With r2SCAN+rVV10, we obtain for Mo4O11I2 [C2, #5] a mass per unit volume of 4.59 g/cm³ and a cohesion energy of 5.24 eV per atom.
Calculations on LiAuGa [P63/mmc, #194] with r2SCAN yield a mass per unit volume of 9.42 g/cm³, a decomposition energy (negative if stable) of -42 meV per atom, a cohesion energy of 3.11 eV per atom and a density of states at the Fermi energy of 0.27 per eV per atom.
With r2SCAN, we obtain for KAlSi [P4/nmm, #129] a mass per unit volume of 2.09 g/cm³, a decomposition energy (negative if stable) of -60 meV per atom, a cohesion energy of 3.19 eV per atom and a density of states at the Fermi energy of 0.15 per eV per atom.
Calculations on NaLaSb2 [P4/nmm, #129] with r2SCAN+rVV10 yield a mass per unit volume of 5.75 g/cm³, a decomposition energy (negative if stable) of 32 meV per atom, a cohesion energy of 3.68 eV per atom and a density of states at the Fermi energy of 0.21 per eV per atom.
With r2SCAN+rVV10, we obtain for anhydrous magnesium oxalate (MgC2O4) [P21/c, #14] a mass per unit volume of 2.70 g/cm³, a decomposition energy (negative if stable) of 96 meV per atom and a cohesion energy of 5.91 eV per atom.
With r2SCAN+rVV10, we obtain for K3AgO [Pm-3m] a mass per unit volume of 2.77 g/cm³, a decomposition energy (negative if stable) of 94 meV per atom and a cohesion energy of 2.39 eV per atom.
With r2SCAN+rVV10, we obtain for KSn3As3 [Pnma, #62] a mass per unit volume of 5.08 g/cm³, a decomposition energy (negative if stable) of -30 meV per atom and a cohesion energy of 3.25 eV per atom.
With r2SCAN, we obtain for CuZn2GaS4 [I-4, #82] a mass per unit volume of 4.27 g/cm³ and a cohesion energy of 3.53 eV per atom.